Computed values

Task: estimate the r²SCAN+rVV10 with HSE06 band edges result for V(Te) in Bi4S3Te3 (space group R3m) (lattice site 3a (0 0 0.19), growth environment most favourable for its incorporation) (remark: further charges may be stable).
Answer: formation energy with the Fermi level at midgap 0.47 eV

Task: estimate the HSE06 result for the (110) surface of CuIrSiS4 (space group Imma) (ending in half a plane of Cu over 2 S, from the bulk band edges).
Answer: ionization potential 6.1 eV

Task: estimate the r²SCAN with HSE06 band edges result for As(Te) in Nb3Sb2Te5 (space group I-43m) (8c site at fractional coordinates (0.34, 0.34, 0.34), growth optimized for forming this defect).
Answer: defect formation energy at the valence band maximum (q = 0) 1.19 eV and defect formation energy at the valence band maximum (q = -1) 1.25 eV

Task: estimate the r²SCAN with HSE06 band edges result for Li(Zn) in AlCuS4Zn2 (space group I-42m) (remark: further charges may be stable).
Answer: unpaired electron count at charge 0 1 and unpaired electron count at charge -1 0.00

Task: estimate the HSE06 result for a (100)-oriented surface of Ca2FeGaO5 (space group Pnma) (top layer 2 O, then O, from the bulk band edges).
Answer: ionization potential 6.2 eV

Task: estimate the r²SCAN with HSE06 band edges result for Fe(Zn) in 8H-zinc monosulfide (space group P6_3mc) (2b position, fractional coordinates 1/3, 2/3, 0.12).
Answer: unpaired electron count at charge +1 5, unpaired electron count at charge 0 4 and unpaired electron count at charge -1 3

Task: estimate the r2SCAN result for the (103) surface of LaPd2Al2 (space group P4/nmm) (ending in PdAl over PdAl and 2 La).
Answer: outward shift δz of outer Pd atoms with respect to mid-slab -0.17 Å and outward shift δz of outer Al atoms with respect to mid-slab -0.32 Å

Q: What does HSE06 give for a vacancy of Zn next to a vacancy of Zn in InGaZnO4 (space group P2/m) (an ordered alloy) (remark: v_Zn–v_Zn(-4) may not be converged; v_Zn–v_Zn can rearrange into a lower defect)?
A: The binding energy Eb (Fermi level at the conduction band minimum, isolated defects minus complex) is -1.26 eV.

Q: What does HSE06 give for the In(Ga)–O(i) pair in monoclinic gallium sesquioxide (remark: the host may rearrange around In_Ga–O_i(+2))?
A: The total spin moment for q = +2 is 0 μB.

Q: What does r²SCAN+rVV10 give for a (101)-oriented surface of SbTeU (space group P4/nmm) (top layer Te, then Sb)?
A: The outward shift δz of outer Te atoms with respect to mid-slab is 0.07 Å.

Task: estimate the r²SCAN with HSE06 band edges result for Ni(Si) in 21R-carborundum (space group R3m) (site at 0 0 0.24, multiplicity 3, Wyckoff letter a).
Answer: emission FWHM at 300 K for hole capture in charge state -1 0.36 eV

Task: estimate the r2SCAN result for MgNiTb (space group Cmcm).
Answer: atomic volume 21 Å^3/atom

Q: What does r2SCAN give for the random-alloy phase of GdAl0.75Sc0.25O3 (space group Pnma)?
A: The mean abs. μ_spin in Gd spheres is 6.86 μB.

Q: What does r2SCAN give for a (100)-oriented surface of NiSiV (space group Pnma) (top layer V, then Ni)?
A: The specific surface energy is 2.7 J/m^2.

Task: estimate the r2SCAN result for the (110) surface of MgZrPt2 (space group Fm-3m) (ending in MgZrPt2 over MgZrPt2).
Answer: specific surface energy 1.4 J/m^2

Task: estimate the r2SCAN result for the (111) surface of DyMg (space group Pm-3m) (ending in half a plane of Mg over Dy).
Answer: work function Φ 3.0 eV